First-principles data

Within a mean-field microkinetic model on rev-vdW-DF2 (worse than guessing on published processes), NiSi₂ ALD (thermal, substrate: Si-terminated NiSi₂(111), pulse 1: NiCp(allyl), pulse 2: Si₃H₈) (doses: 10 Pa for 2 s then 100 Pa for 10 s, with 5 s purges) (remark: this model missed its lab check; growth from the precursor alone may be false; the model has no sink for the precursor's carbon, so any that stays limits growth; the precursor may go on decomposing, so the real window may end far lower; the film may be impure; the window has gaps; a dose's limit may be the assumed depth at some temperatures) is found to have a lowest temperature of the ALD window (scanned from 50 to 400 °C) of 125 °C.

thermal ALD of Ru on Ru(0001) from Ru(Me-amd)2(CO)2, then CH3CH2I, then H2 (doses: 10 Pa for 2 s then 100 Pa for 10 s then 100 Pa for 10 s, with 5 s purges, Me-amd: N,N'-dimethylacetamidinate) was studied in a mean-field microkinetic model on r²SCAN+rVV10//rev-vdW-DF2 (worse than guessing on published processes) (remark: this model missed its lab check; the model has no sink for the precursor's carbon, so any that stays limits growth), where its lowest temperature of the ALD window (scanned from 50 to 400 °C) equals 300 °C.

Within a mean-field microkinetic model on r²SCAN+rVV10//rev-vdW-DF2 (worse than guessing on published processes), thermal ALD of molybdenum by successive exposures of Mo(110) to allyl(cyclopentadienyl)molybdenum dicarbonyl, O₃ and H₂ (doses: 10 Pa for 2 s then 100 Pa for 10 s then 100 Pa for 10 s, with 5 s purges) (remark: this model missed its lab check; the precursor already loosens a ligand as it lands; the model has no sink for the precursor's carbon, so any that stays limits growth; saturation is unsure, as dense layers rebuild the surface) is found to have a lowest temperature of the ALD window (scanned from 50 to 400 °C) of 400 °C.

thermal ALD of Ir on Ir(111) from IrCp(CO)2, then (CH3)2NNH2 (doses: 10 Pa for 2 s then 100 Pa for 10 s, with 5 s purges) was studied in a mean-field microkinetic model on RPBE//rev-vdW-DF2 (worse than guessing on published processes) (remark: this model missed its lab check; the precursor already loosens a ligand as it lands; the model has no sink for the precursor's carbon, so any that stays limits growth), where its lowest temperature of the ALD window (scanned from 50 to 400 °C) equals 400 °C.